DFT results

PBEsol+D3(BJ) predicts that calcium trisulfide (Aea2) has a calculated energy band gap of 0.53 eV.